Calculated properties

product-side complex on the gas-phase abstraction pathway from Al(CH3)3 + O to Al(CH2)(CH3)2 + OH, triplet
functional: ωB97M-V//ωB97X-D3(BJ)
remark: not checked against measurements
relative enthalpy ΔH at 298 K (isolated reactants taken as zero): -228.0 kJ/mol

reaction Si3H8* → SiH3SiH2* + SiH3* on Ni/Si-terminated NiSi(111) precovered with 1.9 Me-amd per nm², 1.54 nm² cell, Me-amd: N,N'-dimethylacetamidinate
functional: harmonic transition-state theory on RPBE//rev-vdW-DF2
remark: the layer rearranges into a higher form than its reference, and a lower one may exist; the search may have missed a lower arrangement of the layer; the barrier may be far too high, as the top wasn't joined to the reactant; no saddle, as the path falls straight to the products
log10 k_b (s⁻¹ per site, unit coverages) at 300 °C: -12.2
log10 of the reactive sticking coefficient at 300 °C, neglecting site blocking by the layer: -15.8

Ti on the Ru site at the coincidence interface between RuAl(110) and O-terminated α-quartz SiO2(0001), one solute atom per 1.26 nm², matched at 10:6 surface cells, rotated by 0°, SiO2 strained by 1.1% and -1%
functional: r²SCAN
remark: not checked against measurements; an idealized interface, with no sites tried inside the SiO2; the partner has distorted; may not be fully relaxed; the host has moments that may be an artifact; the interface was relaxed in a higher electronic state
segregation energy at the most stable site, relative to a substitutional site in bulk RuAl (negative = favorable segregation): -2.35 eV

*CH3CH2OH → *CH3CH2O + *H on CO*-precovered Ru(0001), 9.8 CO* nm⁻², 1.02 nm² cell
functional: harmonic transition-state theory on RPBE//rev-vdW-DF2
remark: the barrier may be too high, as the path starts above the reactants' lowest state; the reactant is unbound in this method, so this means little
log10 of the rate constant of the forward reaction in s⁻¹ at 200 °C: 2.0
log10 of the rate constant of the forward reaction in s⁻¹ at 300 °C: 3.9
log10 of the rate constant of the forward reaction in s⁻¹ at 400 °C: 5.3

the gas-phase dissociative electron attachment e⁻ + GeMe3(OMe) → GeMe3 + OCH3⁻
functional: CCSD(T)//ωB97X-D3(BJ)
remark: not checked against measurements
thermochemical reaction threshold ΔE(0 K): 2.60 eV

interstitial Ir in amorphous Y2Si2O7, charge +3, mean over cells' lowest sites
functional: r²SCAN
remark: this method missed its lab check; a learned potential made the glass
NN distance around Ir: 2.02 Å

gaseous Cr(CO)5(PF3), name: pentacarbonyl(trifluorophosphine)chromium
functional: ωB97X-D3(BJ)
q_Hirshfeld(Cr): 0.14 e
net charge on each carbonyl ligand from Hirshfeld population analysis: -0.04 e
PF3 Hirshfeld charge: 0.02 e

AlOs (Pm-3m, No. 221), isolated 1.91 nm thick (110) slab, 9 atomic layers, 300 K, current along [001]
functional: PBEsol on rescaled r²SCAN geometries
remark: not checked against measurements
G_ball/W: 27.6 G₀/nm
conductance per unit cross-section in the ballistic limit: 1.12 ×10¹⁵ S/m²
ballistic conductance per unit area relative to bulk: 0.886
conductivity ratio σ/σ_bulk assuming equal, constant relaxation times: 0.687

clean Si0.5Ge0.5(100)-p(2×2) with asymmetric dimers after uptake of 19.6 O/nm², removal of one surface atom as Si(g), 1.23 nm² cell
functional: r²SCAN+rVV10
remark: not checked against measurements; a rebuilt layer, which a real surface needn't reach; an upper bound; one random arrangement of the alloy
minimum removal energy over the sites sampled, any ligands coming from the surface: 8.19 eV

(10-10) face of AlN with all outermost Al singly NH2-terminated and all outermost N singly H-terminated, reaction N-AlCl2* + NH2 → N-AlCl(NH2)* + Cl (ligand's substitution by a radical; following N-H* + AlCl3 → N-AlCl2* + HCl; the grafted Al is bonded to one N and two NH2 of the surface), 0.93 nm² cell
functional: r²SCAN+rVV10
highest occupied orbital energy E_HOMO of the reacted slab (vacuum level at zero, any gaseous product desorbed): -5.70 eV
vacuum-aligned lowest empty level of the slab after reaction and purge of any gaseous product: -1.65 eV
reaction-induced change in the cell's outward surface dipole, with any gaseous byproduct removed, relative to the surface before the step: 0.26 e Å

Ti(N(CH3)2)2Cl2 adsorbed on Al-terminated γ-TiAl(110) precovered with 7.3 Cl per nm², 1.37 nm² cell
functional: RPBE//rev-vdW-DF2
remark: the same calculation in rev-vdW-DF2 missed its lab check on clean surfaces; the surface itself rearranges; the layer rearranges into a lower form than its reference; the layer has a lower arrangement that the search missed; the search may have missed a lower arrangement of the layer; may include a further rebuilding of the surface; the layer is metastable
E_ads (negative if bound): 0.19 eV

alpha-quartz GeO2 (P3121), Al on Ge's site next to N on O's site, charge +1, C1 symmetry, local vibrational mode: the 3rd highest of 5 found about its light atoms, in a phonon gap
functional: HSE06 at r²SCAN's lattice
remark: its lab check passed, but had no case like this
ω_harm: 425 cm-1